DFT results

Co4HfNbSi4 (Cmmm), +2.4% biaxial strain in the (010) plane, other dimensions held by PBE+SOC -> DOS near EF (about ±0.2 eV) 0.615 states/eV per atom
CdVN2 (R-3m), on the lattice of MnVN2 by GGA-PBEsol (remark: doubtful) -> DOS near EF (about ±0.2 eV) 0.292 states/eV per atom, spin polarization near EF 56.67 %
TiMoRe2 (#225), biaxially strained by -1% in the (110) plane by GGA-PBEsol -> DOS near EF (about ±0.2 eV) 0.393 states/eV per atom, mean Fermi velocity ⟨vF⟩ 4.195 10⁵ m/s, total energy per atom referenced to zero strain 5.245 meV atom⁻¹, average in-plane normal stress (+ tensile, − compressive) -5.535 GPa
Mo (Fm-3m) by r²SCAN -> DOS near EF (about ±0.2 eV) 1.192 states/eV per atom, mean Fermi velocity ⟨vF⟩ 5.547 10⁵ m/s
ScTiN2 (Pmmn), +1% uniaxial strain along [010] by LDA -> DOS near EF (about ±0.2 eV) 0.306 states/eV per atom
ZrTi3Te4P2, nanosheet, in-plane strain: +4.5%, biaxial by GGA-PBEsol -> DOS near EF (about ±0.2 eV) 0.393 states/eV per atom, total energy per atom referenced to zero strain 39.61 meV atom⁻¹, mean normal membrane stress (tension positive) 5.820 N/m
ZrNbN2 (#123), biaxially strained by +3.6% in the (001) plane, cell otherwise fixed by AM05 -> DOS near EF (about ±0.2 eV) 0.499 states/eV per atom
RhCu2Al3 (#42), pressure: 10 GPa by GGA-PBE -> DOS near EF (about ±0.2 eV) 0.267 states/eV per atom